DFT results

## Ge<sub>3</sub>Y<sub>4</sub>Zn (P4/mmm, tetragonal)
rev-vdW-DF2 results
remark: doubtful: it includes the strain energy of another functional's geometry
E<sub>form</sub>: -0.6 eV atom⁻¹

## CdS<sub>2</sub>SeZn<sub>2</sub> (I-4m2, tetragonal)
SOGGA results
E<sub>form</sub>: -0.6 eV atom⁻¹

## MgScGa (P63/mmc)
HSE06 results
E<sub>form</sub>: -0.5 eV atom⁻¹

## Al<sub>2</sub>Ga<sub>2</sub>InP<sub>5</sub> (Imm2, orthorhombic)
PET-OMAD-S (machine-learned potential) results
E<sub>form</sub>: -0.4 eV atom⁻¹